Computed values

Q: What does LDA give for a sheet of NbOI2 in C2 (3 layers) (remark: doubtful)?
A: The energy of cleavage is 0.2 J/m2.

Q: What does PBE give for the neutral point defect Se_S (site 5 of 7) in ordered WS1.75Se0.25 in #6 (calculated in a cell of 24 atoms)?
A: The theoretical widest DOS gap near the Fermi level EF is 0.849 eV and the theoretical gap between the highest occupied and lowest unoccupied levels is 0.849 eV.

Task: estimate the LDA result for a (001)-oriented MnP-type PtGe surface (12.2 Å thick).
Answer: density of states within about 0.2 eV of the Fermi energy 0.363 states/eV per atom

Task: estimate the PET-MAD-S 1.6 (machine-learned potential) result for a (010)-oriented intermetallic In2Sn surface in #12 (8.4 Å thick).
Answer: surface energy σ 0.4 J/m2

Q: What does PBE give for the (110) surface of zinc-blende GaSb in F-43m (4.4 Å film)?
A: The ionisation energy is 4.8 eV.
In the lab, the (110) surface of GaSb (F-43m) shows an ionisation energy of 4.76 eV (single crystal, (110) face, photoelectric threshold).

Q: What does r2SCAN give for Hf substituting for Zr (site 2 of 2) in Zr2GeSiO8 in I-4 (1 in 4) (remark: doubtful: it includes the strain energy of another functional's geometry)?
A: The substitutional energy is -0.3 eV.

Task: estimate the LDA result for a (0001)-oriented intermetallic ZnAg3 surface in #194 (4.6 Å thick) (remark: doubtful).
Answer: WF 4.8 eV

Task: estimate the optB88-vdW result for a (110)-oriented L21 NbRu2Al surface (6.5 Å thick).
Answer: density of states within about 0.2 eV of the Fermi energy 0.765 states/eV per atom

Task: estimate the vdW-DF-C09 result for a (110)-oriented C54-TiSi2 surface (8.2 Å thick).
Answer: WF 3.9 eV
Measurements on TiSi2 (Fddd) find a work function of 3.95 eV.

Q: What does r2SCAN give for the (001) surface of pyrite-type OsS2 in Pa-3 (5.6 Å film)?
A: The conduction band minimum below the vacuum level is 4.1 eV.

Q: What does PW91 give for ordered CdSe0.25S0.5Te0.25 in #6?
A: The electron band mass is 0.07 m₀.

Task: estimate the MACE-MPA-0 (machine-learned potential) result for the (100) face of zirconium platinum germanide ZrPtGe2 in #31 (6.2 Å thick).
Answer: surface energy σ 1.2 J/m2